DFT results

Task: estimate the vdW-DF-C09 result for Cu2ZrP2 (space group P-3m1).
Answer: electronic DOS in a window of about ±0.2 eV centered on the Fermi energy 0.141 states/eV per atom

Q: What does PBE give for the (010) facet of PtGe2 (space group Pnnm) (9.4 Å film)?
A: The electronic DOS in a window of about ±0.2 eV centered on the Fermi energy is 0.566 states/eV per atom.

Q: What does LDA (VWN) give for the (001) surface of WMo2 (space group Fmmm) (13.3 Å film)?
A: The electronic DOS in a window of about ±0.2 eV centered on the Fermi energy is 0.778 states/eV per atom.

Task: estimate the PBEsol result for the (100) facet of TiVO4 (space group Cmmm) (6.4 Å film) (remark: doubtful).
Answer: electronic DOS in a window of about ±0.2 eV centered on the Fermi energy 0.226 states/eV per atom and spin polarisation near the Fermi level 93.93 %

Q: What does LDA give for the (110) facet of TaMn2Al (space group Fm-3m) (8.4 Å film)?
A: The electronic DOS in a window of about ±0.2 eV centered on the Fermi energy is 1.074 states/eV per atom, the spin polarisation near the Fermi level is -39.10 % and the max. atomic spin moment m_s is 1.954 μB.

Task: estimate the PBEsol result for the (11-20) surface of ZrV2CN2 (space group P3m1) (6.1 Å film).
Answer: electronic DOS in a window of about ±0.2 eV centered on the Fermi energy 0.512 states/eV per atom

Q: What does PBE+D4 give for the (110) facet of BaCuInH6 (space group F-43m) (10.8 Å film)?
A: The electronic DOS in a window of about ±0.2 eV centered on the Fermi energy is 0.168 states/eV per atom.

Task: estimate the PBE result for the (11-20) facet of MoRu (space group P-6m2) (8.3 Å film).
Answer: electronic DOS in a window of about ±0.2 eV centered on the Fermi energy 1.066 states/eV per atom

Q: What does PBE give for the (11-20) surface of Pb4C3Ge (space group P3m1) (5.9 Å film)?
A: The electronic DOS in a window of about ±0.2 eV centered on the Fermi energy is 0.351 states/eV per atom.

Task: estimate the PBEsol result for the (110) surface of Mo (space group Im-3m) (20.1 Å film).
Answer: electronic DOS in a window of about ±0.2 eV centered on the Fermi energy 0.777 states/eV per atom

Q: What does r2SCAN give for the (110) facet of PtNiGeSi (space group P4mm) (9.4 Å film)?
A: The electronic DOS in a window of about ±0.2 eV centered on the Fermi energy is 0.222 states/eV per atom.

Q: What does PBEsol give for the (010) facet of WSiC2 (space group Pmn21) (13.3 Å film)?
A: The electronic DOS in a window of about ±0.2 eV centered on the Fermi energy is 0.778 states/eV per atom.

Q: What does PBE give for the (010) surface of AgCuAl2 (space group Cm) (4.4 Å film) (remark: doubtful)?
A: The electronic DOS in a window of about ±0.2 eV centered on the Fermi energy is 0.343 states/eV per atom.

Q: What does RPBE give for RhPb2 (space group I4/mcm)?
A: The electronic DOS in a window of about ±0.2 eV centered on the Fermi energy is 0.537 states/eV per atom.

Task: estimate the optB86b-vdW result for the (010) surface of InSb (space group Pmmn) (12.2 Å film).
Answer: electronic DOS in a window of about ±0.2 eV centered on the Fermi energy 0.575 states/eV per atom

Q: What does PBE give for a (010) film of Ta2O5 (about 13 Å thick, with S for the outermost O)?
A: The electronic DOS in a window of about ±0.2 eV centered on the Fermi energy is 0.539 states/eV per atom.